[LAK ΔSCF on r2SCAN geometries] monoclinic-phase HfO₂(010) capacitor with W(110) electrodes and 5.6 excess O atoms per nm², O atom (bonded to 1 Hf at 2.11 Å and 3 W at 2.12 to 2.18 Å; 2.8 Å from the defect's centre; 1.2 Å outside the electrode's outer plane) at a W vacancy (in the electrode's outer plane) in a stack (remark: atoms' shifts narrowly missed their lab check; one small model of the interface; the shift's zero is unsure by a few tenths of an eV): O 1s core-level shift relative to the mean binding energy 3 to 5.5 Å from the metal in defect-free monoclinic HfO₂(010) = 0.75 eV
[ωB97M-V//ωB97X-D3(BJ)] removal of CF₃ from gaseous Al(CF₃)Cl₂ to leave AlCl₂ (remark: not checked against measurements): energy required to break the bond at T = 0 K = 3.39 eV
[ωB97M-V/SMD//B3LYP-D4] HF-induced Si–Si bond scission in the silicon model cluster SiH₂(OH)–SiH(SiH₃)₂ in the aqueous phase, 3 further explicit waters, etchant at 1 mol/L, associative path (remark: this method missed its lab check; the change with temperature is unreliable): ΔG‡ at 80 °C (maximum rise in G from the reactants or any prior minimum) = 74.7 kJ mol⁻¹, common logarithm of the transition-state theory (TST) rate per bond per second in 1 molar etchant at 80 °C = 1.8
[r2SCAN meta-GGA] Al impurity at the Σ7 (321)[1̄11] symmetric tilt grain boundary of face-centered cubic Rh, substituting for Rh 3.4 Å from the boundary plane, one solute atom per 0.81 nm² (remark: this method missed its lab check): energy change on moving the solute from a substitutional site in bulk Rh to the segregation site = -0.03 eV
[binary-encounter-Bethe (BEB) theory on Hartree-Fock orbitals with an ωB97M-V threshold] gaseous Ti(SH)2, name: bis(sulfanyl)titanium (remark: not checked against measurements; Hartree-Fock's electronic state may differ from DFT's): 50 eV total electron ionisation (EI) cross-section = 12.0 Å², 70 eV total electron ionisation (EI) cross-section = 12.1 Å², 100 eV total electron ionisation (EI) cross-section = 11.4 Å², 200 eV total electron ionisation (EI) cross-section = 8.66 Å², 500 eV total electron ionisation (EI) cross-section = 4.94 Å², 1000 eV total electron ionisation (EI) cross-section = 2.96 Å²
[LAK + Boltzmann transport with a constant mean free path] Pt₅InAs (space group P4/mmm), r2SCAN structure (remark: the same calculation in r2SCAN missed its lab check): Hall carrier concentration nH at 295 K (from the magnitude of the mean RH) = 2.43 ×10²² cm⁻³, Hall mobility μH at 295 K per nanometer of mean free path = 0.636 cm²/Vs
[ωB97M-V//ωB97X-D3(BJ)] the gas-phase dissociation RuMeF2⁺ → RuMeF + F⁺ (remark: not checked against measurements; a ground state's spin is unsure): fragmentation energy at 0 K = 12.35 eV
[r2SCAN meta-GGA] Cu (space group Fm3̄m), pair of substitutional zirconium (replacing copper) and interstitial oxygen atoms, 108-site supercell, 1.97 Å apart, sharing 4 host neighbours, O beside 5 Cu (remark: not checked against measurements): binding energy Eb (positive values indicate an attractive interaction) = 1.160 eV
[PBE0-D3(BJ)] gaseous ZrF2(OH)2: dipole moment μ = 3.35 D, orbital energy of the HOMO = -9.67 eV, theoretical HOMO-LUMO separation = 9.04 eV, zero-point vibrational correction = 74.4 kJ mol⁻¹, molar entropy under standard conditions of pressure, 298 K = 373 J/(mol K), harmonic wavenumber of the strongest infrared band = 4017 cm⁻¹
[r2SCAN meta-GGA] Si dangling bond (backed by three O) with Sb in place of the Si near the interface of SiO2 on Si(001), 3.1 Å into the amorphous SiO2 from interface 1 (remark: one site in one model; not checked against measurements): passivation reaction energy (negative if exothermic) exchanging atoms with rhombohedral Sb and Si (Fermi level at mid-gap of Si) = 1.33 eV
[ωB97M-V//PBE0-D3(BJ)] gas-phase reaction Ba(Me-amd)2 + H2O → Ba(OH)(Me-amd) + HMe-amd, Me-amd: N,N'-dimethylacetamidinato (remark: not checked against measurements): enthalpy of reaction at 298 K = 11.6 kJ mol⁻¹, Gibbs free energy of reaction at 298 K and 1 bar = 1 kJ mol⁻¹, Gibbs free energy of reaction at 500 K and 1 bar = -8 kJ mol⁻¹, Gibbs free energy of reaction at 700 K and 1 bar = -18 kJ mol⁻¹
[PBEsol on HSE06 geometries] beta-Ga₂O₃ (space group C2/m), Zn_Ga defect, charge +1, spin 1, on the Ga site with 4 O at a mean 1.84 Å, about Cs symmetry, nucleus: Ga with 4 O at 1.81 to 1.91 Å, 1.91 Å from the atom with the most spin, mean of 2 alike (remark: the isotropic part lacks core polarization): A_iso(⁶⁹Ga) = -27.0 MHz, Ga-69 dipolar hyperfine constant A_dip (A∥ = A_iso + 2A_dip) = 0.55 MHz
[RPBE//rev-vdW-DF2] H₂O* + F* -> HF* + OH* on Mo (110): activation energy relative to the separately adsorbed reactants = 0.48 eV
[HSE06 (partly with r2SCAN force constants) + T-matrix and Boltzmann transport] MgO (space group Fm3̄m), Bᵢ defect, charge +3, no free-carrier scattering, 1e20 defects/cm³ (remark: the same calculation in r2SCAN missed its lab check on dopants that give free carriers; the defect's scattering is probably a little low): LTC at room temperature with the defect modelled as massless and altering only the interatomic force constants = 36.4 W/m·K
[LAK on r2SCAN geometries] amorphous oxide of Ga and Zn in the atomic ratio 1:2, Zn atom (bonded to 4 O; 2.45 Å from the defect) at an O vacancy holding one H (charge +1; as H on metal; the missing O was bonded to 2 Ga and 2 Zn; nearest metals Ga at 1.7 Å, Zn at 2.5 Å, Zn at 2.7 Å, Zn at 3.4 Å and Ga at 3.6 Å) (remark: such values missed their lab check; a learned potential made the glass; includes a lasting rearrangement of the glass): ⁶⁷Zn quadrupolar coupling constant C_Q = 23.7 MHz
[scalar-relativistic r2SCAN] free pair of neutral calcium and germanium atoms, lowest electronic state found, the interaction energy over the bare nuclei's repulsion (remark: not checked against measurements): Coulomb screening factor for atoms 1.1 Å apart = 0.00823, Coulomb screening factor for atoms 1.2 Å apart = 0.00588, Coulomb screening factor for atoms 1.3 Å apart = 0.00419, Coulomb screening factor for atoms 1.4 Å apart = 0.00298, Coulomb screening factor for atoms 1.5 Å apart = 0.00212, Coulomb screening factor for atoms 1.6 Å apart = 0.00150